| crystal | symmetry | case | functional | remark | electron affinity [eV] | experimental value |
|---|---|---|---|---|---|---|
| InSb | P42/mnm | (101) surface, 12.0 Å film | PBEsol | - | 4.14 | InSb (F-43m): electron affinity 4.59 eV (300 K) |
| CsCo3O6(100) surface | C2/m | 9.4 Å film | HSE06 | - | 5.02 | - |
| Tl2ZrF6(10-10) surface | P-3m1 | 10.5 Å film | AM05 | - | 1.93 | - |
| Sb2S3 | P-1 | freestanding sheet, 1 layer | SCAN | - | 3.21 | - |
| InCrO3(001) surface | Pnma | 10.3 Å film | r2SCAN+rVV10 | not the ground state | 4.23 | - |
| LuHOSe(010) surface | P21/m | 7.8 Å film | AM05 | - | 2.07 | - |
| RbErO2(11-20) surface | R-3m | 3.4 Å film | HSE06 | - | 1.21 | - |
| Sb4STe5 | - | sheet | LDA | - | 4.58 | - |
| ScOI | - | Br(I) center (2-fold site) in a sheet, 12.5% Br | HSE06 | doubtful | 3.31 | - |
| Cu2HgSiS3Se(010) surface | Cm | 11.6 Å film | r2SCAN+D3(BJ) | - | 4.72 | - |
| Sb6STe8 | - | freestanding sheet | PBEsol | doubtful | 4.46 | - |
| ordered Ge0.75Si0.25(100) surface | P21/m | 13.7 Å film, hydrogen-capped | PBEsol | - | 3.72 | - |
| MgCu2SiSe3Te(010) surface | Cm | 12.2 Å film | PBEsol | - | 3.98 | - |
| BeHg2Te3(100) surface | Cmc21 | 13.1 Å film | HSE06 | - | 3.62 | - |
| Ti3Pt2NiSi3 | Imm2 | (100) surface, 8.1 Å film | HSE06 | - | 3.99 | - |
| ULa2O6(11-20) surface | P-3m1 | 7.8 Å film | BLYP | - | 3.01 | - |
| AgGaTe2(11-20) surface | R3m | 11.1 Å film | r2SCAN | - | 4.53 | - |
| Ag2SnTe3(100) surface | Cmc21 | 13.5 Å film | PBEsol | - | 4.35 | - |
| SrHOCl(11-20) surface | P63mc | 10.3 Å film | HISS | - | 1.14 | - |
| La2YScO6 | P21/c | (010) surface, 11.8 Å film | HSE06 | - | 1.70 | - |
| Ba6PtS5(010) surface | C2/m | 20.1 Å film | r2SCAN | - | 1.95 | - |
| CrS2 | R3m | freestanding sheet, 2 layers | HSE06+D3 | - | 4.81 | - |
| NaBTiO4(100) surface | I-4 | 12.3 Å film | HSE06 | - | 3.63 | - |
| LaVO4(001) surface | I41/a | 8.9 Å film | LDA | - | 4.16 | - |
| In2Al3P4Sb | Cm | (010) surface, 4.1 Å film | r2SCAN | - | 3.54 | - |
| ordered PtS0.5Se1.5 | - | freestanding sheet | HSE06 | doubtful | 4.39 | - |
| MgSnGe2O6(001) surface | C2/c | 8.0 Å film | PBEsol | - | 3.93 | - |
| TiGeO4(110) surface | C2/m | 10.5 Å film | PBEsol+U | - | 4.44 | - |
| ordered Hg0.2Zn0.8Se0.4Te0.6(11-20) surface | R3m | 8.5 Å film | HSE06 | - | 3.60 | - |
| ordered Sr0.5Ca0.5AgAs(11-20) surface | P-3m1 | 8.9 Å film | r2SCAN+rVV10 | - | 3.35 | - |
| RbO4I | I41/a | (001) surface, 9.7 Å film | BLYP | - | 4.63 | - |
| ordered ZnS0.25Se0.5Te0.25(11-20) surface | R3m | 4.0 Å film | r2SCAN+D3(BJ) | - | 2.95 | - |